## zinc aluminate spinel (No. 227)
DFT (r2SCAN) results
static relative permittivity: 8.6
expt.: static permittivity = 8.5 (ceramic, at 12.3 GHz)

## AcAgOS (No. 129)
hybrid DFT (HSE06) results
calculated Eg^dir: 2.180 eV

## BaSrSe2O6 (R-3), +1.5% uniaxial strain along [1-100], other dimensions held
DFT (r2SCAN) results
average nearest-neighbour interatomic distance: 1.899 Å
shortest Ba–neighbor distance in the first coordination shell: 2.812 Å
longest center-to-vertex distance in the Ba coordination polyhedron: 2.835 Å

## Sc₂RuFe (No. 123)
WC results
remark: doubtful
average Fermi velocity: 2.941 10⁵ m/s

## Ta₂WVC₄ (No. 65)
OFR2 results
electronic density of states near the Fermi level (within about 0.2 eV): 0.449 states/eV per atom

## BeZnS2 (P-4m2), -1.5% biaxial strain in the (001) plane
WC results
volume: 16.4 Å3/atom

## MgFe₂SiP (No. 107), in the CdFe₂SiP lattice
DFT (r2SCAN) results
average nearest-neighbour interatomic distance: 2.355 Å
Mg-site bond length averaged over the 18 nearest neighbours: 3.015 Å

## V₂GaC MAX phase
DFT (r2SCAN) results
ρ: 6.471 g/cm^3
average nearest-neighbour interatomic distance: 2.180 Å
lattice constant a: 2.917 Å
c lattice constant: 12.79 Å
shortest Ga nearest-neighbor distance: 2.692 Å
expt.: density = 6.39 g/cm³ (theoretical density from lattice parameters), a = 2.93, c = 12.84 Å (MAX phase)

## AgCu₇ (No. 225)
HSE03+SOC results
electronic density of states near the Fermi level (within about 0.2 eV): 0.255 states/eV per atom

## TaPt₃ (No. 221)
WC results
electronic density of states near the Fermi level (within about 0.2 eV): 1.285 states/eV per atom
average Fermi velocity: 2.523 10⁵ m/s

## Rh₄Ni (No. 87)
HSE03 results
lowest Γ-point phonon frequency excluding acoustic modes (imaginary reported as negative): 142.5 cm-1

## alpha-cristobalite SiO2 (P41212), +2% biaxial strain in the (110) plane, other dimensions held
non-SCC DFTB (tight binding) results
strain energy per atom: 1.495 meV/atom
average of the two in-plane principal stresses (tension taken as positive): 0.880 GPa